Q: What does DD-PBE0 on r2SCAN geometries give for normal-density amorphous SiO2 prepared by bond switching with a single Ni interstitial (charge +1, Fermi level at the gap centre, ⟨lowest-energy site⟩ averaged over the simulation cells) (remark: not checked against measurements; the glass is a bond-switching model)?
A: The solution energy (against a free Ni atom) is -2.16 eV.

Q: What does r2SCAN give for Ag on Ni's site in Ni2Al3 in P-3m1 (remark: not checked against measurements)?
A: The solution energy (against bulk Ag and bulk Ni) is 1.78 eV.

Q: What does RPBE on r2SCAN geometries give for a platinum substitutional on boron (Pt_B) in B2 Ta1 in P6/mmm, no. 191 (remark: not checked against measurements)?
A: The solution energy (against bulk Pt and bulk B) is 1.73 eV.

Q: What does PBEsol on rescaled r2SCAN geometries give for O at a vacancy trap on the Si sublattice of Si2 Ta1 in P6_222, no. 180 (O neighboring 1 Si, incl. Si vacancy formation, μ_O from O2(g), μ_Si from pure Si) (remark: not checked against measurements)?
A: The solution energy (without zero-point energy) is 0.49 eV and the solution energy (with zero-point energy from r2SCAN) is 0.52 eV.

Q: What does r2SCAN give for a tantalum substitutional on niobium (Ta_Nb) in Nb1 Si2 in P6_222, no. 180 (remark: not checked against measurements)?
A: The solution energy (against bulk Ta and bulk Nb) is 0.22 eV.

Q: What does optB86b-vdW on r2SCAN geometries give for Ru on Ti's site in TiSi in Pnma (remark: not checked against measurements)?
A: The solution energy (against bulk Ru and bulk Ti) is 1.55 eV.

Q: What does r2SCAN give for Br at a vacancy trap on the Si sublattice of Si2 Ti1 in Cmcm, no. 63 (lowest-energy V_Si site, Br coordination: 4 Ti + 8 Si, incl. E_f(V_Si), μ_Br from HBr with H2 released, μ_Si from pure Si) (remark: not checked against measurements)?
A: The solution energy (without zero-point energy) is 3.61 eV and the solution energy (with zero-point energy) is 3.61 eV.

Task: estimate the HSE06 on r2SCAN geometries result for interstitially incorporated W in amorphous GeS2 (charge state 0, ground-state site in each structural model, averaged over models) (remark: not checked against measurements; a learned potential made the glass; the guest binds to a flaw of the glass in some cells).
Answer: solution energy (against a free W atom) -8.48 eV

Task: estimate the RPBE on r2SCAN geometries result for a cobalt substitutional on silicon (Co_Si) in Mo1 Si2 in I4/mmm, no. 139 (rich limits from the elemental reference phases or the onset of spontaneous vacancy formation, neglecting secondary compound phases) (remark: not checked against measurements; may not be converged with the cell's size).
Answer: solution energy (Mo-rich, Co from bulk Co) 1.26 eV and solution energy (Si-rich, Co from bulk Co) 1.95 eV

Q: What does PBEsol on rescaled r2SCAN geometries give for the carbon interstitial (C_i) in N1 Nb2 in P-31m, no. 162 (lowest-energy site, C referenced to CH4 with H2 as by-product) (remark: not checked against measurements; the lowest interstitial has a host atom off its site, which may take a high barrier to reach; in the undisturbed crystal it would dissolve less, bind to vacancies more strongly and perhaps move faster)?
A: The solution energy (without zero-point energy) is 0.79 eV and the solution energy (with zero-point energy from r2SCAN) is 0.26 eV.

Q: What does optB86b-vdW on r2SCAN geometries give for a calcium substitutional on tungsten (Ca_W) in C1 W2 in P-31m, no. 162 (remark: not checked against measurements)?
A: The solution energy (against bulk Ca and bulk W) is 0.97 eV.

Q: What does r2SCAN give for Y on Si's site in NiSi2 in Fm-3m (remark: not checked against measurements)?
A: The solution energy (against bulk Y and bulk Si) is 1.00 eV.

Q: What does r2SCAN+rVV10 on rescaled r2SCAN geometries give for O at a vacancy trap on the Mo sublattice of C1 Mo2 in Pbcn, no. 60 (O uptake from H2O with H2 evolution, at a site bordered by 5 Mo and 2 C, counting the cost of creating the vacancy by moving one Mo to its elemental phase) (remark: not checked against measurements; a lower form may have been missed)?
A: The solution energy (without zero-point energy) is 3.40 eV and the solution energy (with zero-point energy from r2SCAN) is 3.18 eV.

Q: What does r2SCAN give for a gallium substitutional on aluminum (Ga_Al) in Al2 Au1 in Fm-3m, no. 225 (remark: not checked against measurements)?
A: The solution energy (against bulk Ga and bulk Al) is 0.40 eV.

Q: What does DD-PBE0 on r2SCAN geometries give for interstitial Ta in a-SiN:H with 20 at.% H (charge +2, Fermi level at the gap centre, ⟨lowest-energy site⟩ averaged over the simulation cells) (remark: not checked against measurements; the glass is a bond-switching model; the glass settled further in some cells)?
A: The solution energy (against a free Ta atom) is -4.59 eV.

Q: What does rev-vdW-DF2 on r2SCAN+rVV10 geometries give for one H2O molecule in As2Se3 with an amorphous structure (deepest energy well in a single cell, centered 3.02 Å from the closest atom of the undisturbed matrix, with a closest contact of 2.50 Å between H and Se) (remark: not checked against measurements; a learned potential made the glass)?
A: The solution energy (from the free gas, negative if bound) is -0.56 eV.